Mg5Te4S (I-4), temperature: 900, bands: hse06, doping: 20 by Boltzmann transport at a constant relaxation time (r²SCAN's bands fitted to HSE06's, with spin-orbit coupling) → Seebeck coefficient at 900 K and an electron concentration of 10²⁰ cm⁻³ in the constant relaxation time approximation -171 μV K⁻¹, transport effective mass of electrons for n = 10²⁰ cm⁻³ at 900 K 0.32 m₀, Fermi surface complexity factor at 900 K for an electron concentration of 10²⁰ cm⁻³ 2.2, doping-optimized n-type power factor at 900 K for a 10 fs scattering time 32.2 μW/(cm K²), best-axis power factor S²σ at optimal electron doping at 900 K for a relaxation time of 10 fs 36.3 μW/(cm K²), n-type PF_best/PF_worst at 900 K and the optimal doping for the best axis 1.3